- N_O centre near the interface of Al2O3-capped Al0.25Ga0.75N(0001), 1.1 Å from the N-face Al0.25Ga0.75N (000-1) interface (interface 2) into the amorphous Al2O3, bonded to 3 Al: HISS (remark: one site in one model; the same calculation in HSE06 missed its lab check) (+1/0) charge transition level above the VBM of Al0.25Ga0.75N 1.22 eV, (0/-1) charge transition level above the VBM of Al0.25Ga0.75N 2.60 eV
- vacant N site near the interface of Si3N4 on both polar faces of Al0.25Ga0.75N, within amorphous Si3N4, 5.5 Å from interface 1 (Al0.25Ga0.75N (0001), metal face, against Si3N4), 3 Si neighbours at the site: TASK (remark: one site in one model; a metastable level in HSE06; the defect moves or rebonds away from this site; the same calculation in HSE06 missed its lab check) (+1/0) charge transition level above the VBM of Al0.25Ga0.75N 2.85 eV, (0/-1) charge transition level above the VBM of Al0.25Ga0.75N 1.60 eV
- V_O carrying 2 extra H atoms near the SiO2 interface with the polar faces of Al0.25Ga0.75N, a-SiO2, 1.0 Å from interface 1 on metal-polar Al0.25Ga0.75N(0001): HSE06 (remark: one site in one model; the passivant doesn't stay bonded at the defect; includes a wider rearrangement of the stack; this method missed its lab check) (+4/+2) charge transition level above the VBM of Al0.25Ga0.75N 1.30 eV